[DFT-r2SCAN] amorphous Ga-Zn oxide (Ga:Zn = 5:1), Ga atom (neighbours O at 1.87, 1.88, 1.98, 1.98 and 1.99 Å; nearest metal Ga at 2.73 Å), defect-free, quenched sample 5 (remark: not checked against measurements; a learned potential made the glass): initial-state gallium 1s core-electron binding energy minus its mean value in the film without defects = -0.03 eV
[DFT-r2SCAN] a-GaZnO (Ga:Zn = 2:1), Ga atom (neighbours O at 1.83, 1.86 and 1.87 Å; H at 1.57 Å; nearest metal Ga at 2.98 Å; 1.57 Å from the defect) at an O vacancy holding one H (charge -1; as H on metal; the missing O was bonded to 2 Ga and 1 Zn; nearest metals Ga at 1.7 Å, Zn at 2.0 Å, Ga at 2.5 Å, Zn at 3.0 Å and Ga at 3.1 Å) (remark: not checked against measurements; a learned potential made the glass; metals trap two of the electrons; without the cell's charged background, about 0.2 eV higher per unit of positive charge; with the core hole its sign may differ): initial-state gallium 1s core-electron binding energy minus its mean value in the film without defects = 0.07 eV, Ga 1s BE shift (initial state only, same atom, defective minus pristine) = 0.25 eV